Compound & Case & Method & Remark & Mean adsorption energy per H atom (H taken from gaseous ½ H2, negative if exothermic) [eV] \\
\hline
layer of atomic H on the ferromagnetic Ni(111) surface & H areal density 14.7 atoms nm⁻² & rev-vdW-DF2 & this method missed its lab check on pure metals & -0.54 \\
adsorbed layer of atomic hydrogen on the Si-terminated ZrSi₂(021) surface & axes c < a < b, 9.8 H atoms/nm² & r2SCAN+rVV10 on rescaled rev-vdW-DF2 geometries & the same calculation in rev-vdW-DF2 missed its lab check on pure metals & -0.22 \\
adsorbed layer of atomic hydrogen on the Al-terminated NiAl(100) surface & H areal density 10.6 atoms nm⁻² & RPBE on rescaled rev-vdW-DF2 geometries & the same calculation in rev-vdW-DF2 missed its lab check on pure metals; the clean slab may be magnetic & -0.20 \\